Computed values

C21H21ClO3Sn (R3) by r²SCAN+rVV10 shifted to the HSE06 gap → energy at which direct absorption first reaches 1 per micrometre 4.45 eV, calculated E<sub>onset</sub> − E<sub>g</sub> 0.09 eV, energy at which direct absorption first reaches 10 per micrometre 4.67 eV, absorption coefficient at 589 nm from direct transitions 0.00 per μm, photovoltaic efficiency limit of a 0.5 μm film from direct optical transitions 0.0 %
C<sub>8</sub>H<sub>24</sub>As<sub>6</sub>BiN<sub>2</sub>RbS<sub>12</sub> (No. 148) by r²SCAN+rVV10 shifted to the HSE06 gap → energy at which direct absorption first reaches 1 per micrometre 3.04 eV, calculated E<sub>onset</sub> − E<sub>g</sub> 0.26 eV, energy at which direct absorption first reaches 10 per micrometre 3.50 eV, absorption coefficient at 589 nm from direct transitions 0.00 per μm, photovoltaic efficiency limit of a 0.5 μm film from direct optical transitions 3.6 %
RaPtTeO6 (P312) by r²SCAN shifted to the HSE06 gap → energy at which direct absorption first reaches 1 per micrometre 4.01 eV, calculated E<sub>onset</sub> − E<sub>g</sub> 0.10 eV, energy at which direct absorption first reaches 10 per micrometre 4.24 eV, absorption coefficient at 589 nm from direct transitions 0.00 per μm, photovoltaic efficiency limit of a 0.5 μm film from direct optical transitions 0.0 %
FeK<sub>2</sub>Br<sub>4</sub> (No. 2) by r²SCAN+U+rVV10 shifted to the HSE06 gap → energy at which direct absorption first reaches 1 per micrometre 3.88 eV, calculated E<sub>onset</sub> − E<sub>g</sub> 0.26 eV, energy at which direct absorption first reaches 10 per micrometre 4.90 eV, absorption coefficient at 589 nm from direct transitions 0.00 per μm, photovoltaic efficiency limit of a 0.5 μm film from direct optical transitions 0.2 %
GaNaSiO<sub>4</sub> (No. 173) by r²SCAN shifted to the HSE06 gap → energy at which direct absorption first reaches 1 per micrometre 6.59 eV, calculated E<sub>onset</sub> − E<sub>g</sub> 0.72 eV, energy at which direct absorption first reaches 10 per micrometre 7.06 eV, absorption coefficient at 589 nm from direct transitions 0.00 per μm, photovoltaic efficiency limit of a 0.5 μm film from direct optical transitions 0.0 %
HfInNaF<sub>6</sub> (No. 163) by r²SCAN shifted to the HSE06 gap → energy at which direct absorption first reaches 1 per micrometre 5.32 eV, calculated E<sub>onset</sub> − E<sub>g</sub> 0.01 eV, energy at which direct absorption first reaches 10 per micrometre 5.61 eV, absorption coefficient at 589 nm from direct transitions 0.00 per μm, photovoltaic efficiency limit of a 0.5 μm film from direct optical transitions 0.0 %
KCsSiTeS<sub>2</sub> (No. 12) by r²SCAN+rVV10 shifted to the HSE06 gap → energy at which direct absorption first reaches 1 per micrometre 3.31 eV, calculated E<sub>onset</sub> − E<sub>g</sub> 0.42 eV, energy at which direct absorption first reaches 10 per micrometre 4.08 eV, absorption coefficient at 589 nm from direct transitions 0.00 per μm, photovoltaic efficiency limit of a 0.5 μm film from direct optical transitions 1.9 %
C22H24CuN6O10 (P-1) by r²SCAN+rVV10 shifted to the HSE06 gap → energy at which direct absorption first reaches 1 per micrometre 4.74 eV, calculated E<sub>onset</sub> − E<sub>g</sub> 0.64 eV, energy at which direct absorption first reaches 10 per micrometre 5.18 eV, absorption coefficient at 589 nm from direct transitions 0.00 per μm, photovoltaic efficiency limit of a 0.5 μm film from direct optical transitions 0.0 %
C<sub>14</sub>H<sub>16</sub>B<sub>2</sub>FeO<sub>4</sub> (No. 12) by r²SCAN+rVV10 shifted to the HSE06 gap → energy at which direct absorption first reaches 1 per micrometre 5.84 eV, calculated E<sub>onset</sub> − E<sub>g</sub> 1.10 eV, energy at which direct absorption first reaches 10 per micrometre 5.90 eV, absorption coefficient at 589 nm from direct transitions 0.00 per μm, photovoltaic efficiency limit of a 0.5 μm film from direct optical transitions 0.0 %
KTa3O6(TeO3)2 (Pbcm) by r²SCAN shifted to the HSE06 gap → energy at which direct absorption first reaches 1 per micrometre 4.87 eV, calculated E<sub>onset</sub> − E<sub>g</sub> 0.47 eV, energy at which direct absorption first reaches 10 per micrometre 5.25 eV, absorption coefficient at 589 nm from direct transitions 0.00 per μm, photovoltaic efficiency limit of a 0.5 μm film from direct optical transitions 0.0 %
V<sub>2</sub>InRb<sub>3</sub>O<sub>8</sub> (No. 164) by r²SCAN shifted to the HSE06 gap → energy at which direct absorption first reaches 1 per micrometre 5.21 eV, calculated E<sub>onset</sub> − E<sub>g</sub> 0.13 eV, energy at which direct absorption first reaches 10 per micrometre 5.33 eV, absorption coefficient at 589 nm from direct transitions 0.00 per μm, photovoltaic efficiency limit of a 0.5 μm film from direct optical transitions 0.0 %
RhKBr<sub>4</sub> (No. 15) by r²SCAN+rVV10 shifted to the HSE06 gap → energy at which direct absorption first reaches 1 per micrometre 2.95 eV, calculated E<sub>onset</sub> − E<sub>g</sub> 0.10 eV, energy at which direct absorption first reaches 10 per micrometre 3.09 eV, absorption coefficient at 589 nm from direct transitions 0.00 per μm, photovoltaic efficiency limit of a 0.5 μm film from direct optical transitions 5.0 %
BaCu(TeO3)2 (C2/c) by r²SCAN shifted to the HSE06 gap → energy at which direct absorption first reaches 1 per micrometre 3.92 eV, calculated E<sub>onset</sub> − E<sub>g</sub> 0.00 eV, energy at which direct absorption first reaches 10 per micrometre 3.94 eV, absorption coefficient at 589 nm from direct transitions 0.00 per μm, photovoltaic efficiency limit of a 0.5 μm film from direct optical transitions 0.1 %
ordered AuIn<sub>0.5</sub>Ga<sub>0.5</sub>O<sub>3</sub> (No. 15) by r²SCAN shifted to the HSE06 gap → energy at which direct absorption first reaches 1 per micrometre 3.38 eV, calculated E<sub>onset</sub> − E<sub>g</sub> 0.65 eV, energy at which direct absorption first reaches 10 per micrometre 3.85 eV, absorption coefficient at 589 nm from direct transitions 0.00 per μm, photovoltaic efficiency limit of a 0.5 μm film from direct optical transitions 3.9 %
C<sub>6</sub>H<sub>8</sub>O<sub>4</sub>Zn (No. 13) by r²SCAN+rVV10 shifted to the HSE06 gap → energy at which direct absorption first reaches 1 per micrometre 7.15 eV, calculated E<sub>onset</sub> − E<sub>g</sub> 0.28 eV, energy at which direct absorption first reaches 10 per micrometre 7.35 eV, absorption coefficient at 589 nm from direct transitions 0.00 per μm, photovoltaic efficiency limit of a 0.5 μm film from direct optical transitions 0.0 %
C6H5IO (P21/c) by r²SCAN+rVV10 shifted to the HSE06 gap → energy at which direct absorption first reaches 1 per micrometre 3.87 eV, calculated E<sub>onset</sub> − E<sub>g</sub> 0.65 eV, energy at which direct absorption first reaches 10 per micrometre 4.15 eV, absorption coefficient at 589 nm from direct transitions 0.00 per μm, photovoltaic efficiency limit of a 0.5 μm film from direct optical transitions 0.2 %